A (11-20) film of CsPtF6 (slab thickness of about 8 Å, surface indexed in the ordered cell) was studied in HSE06 hybrid DFT, where its work function equals 9.06 eV.
Within RPA@r²SCAN, Na5LiO6 (space group R32) (remark: doubtful: it includes the strain energy of another functional's geometry) is found to have an energy of mixing from LiO and NaO in the P-6m2 structure of 63.00 meV/atom.
Within DFT (PBEsol), W6Mo3Cr3C7N5 (space group P1) is found to have a density of states within about 0.4 eV of the Fermi level of 0.326 states/eV per atom and an energy of mixing from W2MoCrN4 and W2MoCrC4 in the P-62m structure of -49.48 meV/atom.
Within DFT (PBEsol), the (11-20) surface of Hg3Zn2Te5 (space group R3m) (4.5 Å film) is found to have a surface energy of 0.17 J/m2.
A neutral vacancy on the Si sublattice (site 3 of 3) in Si3CGe2 (space group Cm) (36-atom cell, chemical potentials of the pure elements) was studied in r²SCAN+SOC, where its formation energy equals 3.31 eV.
Within DFT (PBEsol), BaPdSi3 (space group I4mm) is found to have a density of states within about 0.2 eV of the Fermi level of 0.361 states/eV per atom.
Within HSE06 hybrid DFT, a (001) film of Sr2SbBr (~10 Å slab cut parallel to {100} of the cubic parent structure, with P occupying the outermost Sb sites) is found to have a calculated smallest direct gap of 1.725 eV.
An Ag substitutional on Ru in Ti6RuCo3Cu2 (space group P4mm) (1 out of 4) was studied in vdW-DF2, where its density of states within about 0.4 eV of the Fermi level equals 1.226 states/eV per atom, its spin polarisation near the Fermi level equals 1.92 % and its largest spin moment on one atom equals 0.735 μB.
YZr5Zn6(001) surface (space group Immm) (21.2 Å thick layer) was studied in HISS (remark: doubtful: it includes the strain energy of another functional's geometry), where its surface energy equals 1.92 J/m2.
Within HISS, Mg6ZnAl (space group P3m1) is found to have a density of states within about 0.4 eV of the Fermi level of 0.327 states/eV per atom.
A neutral Si interstitial in Sc3Si5 (space group P31m) (24-atom cell) was studied in AM05 (remark: doubtful: the average over energy may be far from the value at the Fermi level itself, and can even change the other way), where its density of states within about 0.4 eV of the Fermi level equals 0.407 states/eV per atom.
Y3AlN (space group Cmcm) was studied in r²SCAN+SOC, where its density of states within about 0.4 eV of the Fermi level equals 0.660 states/eV per atom.